- iron titanium telluride FeTiTe2 in Pmna: r²SCAN+rVV10 minimum Fe–Fe interatomic distance 2.43 angstrom, closest Fe–Te contact distance 2.60 angstrom, closest Fe–Ti contact distance 2.63 angstrom
- cubic double perovskite lead scandium tantalate: r2SCAN pressure coefficient of the band gap dE_g/dP 3.1 meV/GPa, computed band gap volume deformation potential -0.53 eV, computed slope of the minimum direct gap vs. ln(V/V_0) -0.53 eV, K 173 GPa
- potassium cobalt neptunium sulfide KCoNp2S4 in Cmcm: r2SCAN maximum integrated spin magnetization within an atomic sphere 3.58 μB
- gadolinium aluminum chromium sulfide Gd3AlCrS7 in P1: r2SCAN effective density of states at the valence band edge at 300 K 1.1e+20 cm^-3, energy separation to the next valence band of the same spin 1.23 eV, E_VBM − E_VBM(opposite spin) 0.01 eV